{"compound": "amorphous SiO2 with 4.1 OH per nm²", "system": "band of the bend of CH bonded to two C and Hf (the 5th highest in wavenumber of 5 such; 3 modes per cell) at the reacting site before the step O-H* + O-Hf(C5H5)(NMe2)2* → (O)2Hf(C5H5)(NMe2)* + HNMe2 (earlier: HfCp(NMe2)3 binds at O-H and loses NMe2 as HNMe2), 1.5 nm² cell", "method": "r2SCAN+rVV10", "remark": "such values missed their lab check in r2SCAN+rVV10; one small patch, and a learned potential made the glass", "harmonic wavenumber of the band's lowest mode [cm-1]": 812, "harmonic wavenumber of the band's highest mode [cm-1]": 827}
{"compound": "otherwise hydrogen-covered silicon (110) face", "system": "band of the Si-H stretch of SiH bonded to three Si (3 modes per cell) at the reacting site after the step SiHCl3(g) → SiHCl2* + Cl* (at two bonded surface atoms (bare Si and bare Si)), 1.3 nm² cell", "method": "r2SCAN+rVV10", "remark": "the product may have lower forms", "harmonic wavenumber of the band's lowest mode [cm-1]": 2177, "harmonic wavenumber of the band's highest mode [cm-1]": 2181}